Calculated properties

[r²SCAN] W₃Ta₅Nb (Imm2): mean Ta–neighbor distance (8 nearest neighbors) = 2.839 angstrom
[PBEsol] Al₄Co₄Rh₂Ru₂TiTa₃ (Fmm2): mean Ta–neighbor distance (8 nearest neighbors) = 2.604 angstrom
[r²SCAN] NiVTa₄ (Amm2): mean Ta–neighbor distance (8 nearest neighbors) = 2.761 angstrom
[r²SCAN] RuNb₂Ta₂ (C2/m): mean Ta–neighbor distance (8 nearest neighbors) = 2.823 angstrom
[r²SCAN] PdV₂Ta₃ (Cmmm): mean Ta–neighbor distance (8 nearest neighbors) = 2.747 angstrom
[r²SCAN] ordered Ta₀.₇₅Nb₀.₂₅W₂ (Cm): mean Ta–neighbor distance (8 nearest neighbors) = 2.795 angstrom, mean Nb–neighbor distance (8 nearest neighbors) = 2.794 angstrom